{"formula": "Bi11PtTa3MoO28", "sg": "P1", "xc": "DFT (r2SCAN)", "magnetic moment [μ_B/atom]": 0.00}
{"formula": "Zr2Si3Se", "sg": "Cmcm, orthorhombic", "xc": "DFT (r2SCAN)", "magnetic moment [μ_B/atom]": 0.00}